- MgZnSe2 (space group P-4m2), Nb_Mg defect, ordered structure, atoms exchanged with the bulk elements: r2SCAN+rVV10 with HSE06 band edges (remark: not checked against measurements) defect formation energy E^f for a mid-gap Fermi level 2.62 eV, most stable charge state with the Fermi level at midgap 1 e
- rhombohedral MoS2, Au_i defect, chemical potentials referenced to the elemental phases: r2SCAN+rVV10 with HSE06 band edges (remark: a lower state may be missing; not checked against measurements) defect formation energy E^f for a mid-gap Fermi level 2.65 eV, most stable charge state with the Fermi level at midgap 1 e